Calculated properties

| crystal | system | theory | remark | log10 of the ratio of the uptake rate on Ru(0001) to that on Ta2O5 at 150 °C | log10 of the ratio of the uptake rate on Ru(0001) to that on Ta2O5 at 250 °C | log10 of the ratio of the uptake rate on Ru(0001) to that on Ta2O5 at 350 °C |
|---|---|---|---|---|---|---|
| Ru(0001) (clean) vs. a-Ta2O5 (4.7 OH nm⁻²) | initial uptake of bis(ethylcyclopentadienyl)ruthenium after the inhibitor 3-hexyne (100 Pa; a layer with a one-molecule gap in each cell wherever it stays), precursor partial pressure 10 Pa | transition-state theory on rev-vdW-DF2//r²SCAN+rVV10 (no better than guessing on published processes) | this method missed its lab check on sticking probabilities; first steps on ideal surfaces, not a film's selectivity; one patch of a glass that a learned potential made; the slab has a lower form; this approach missed its lab check on selectivity; uptake on Ru(0001) is rough | 3.8 | 2.9 | 2.6 |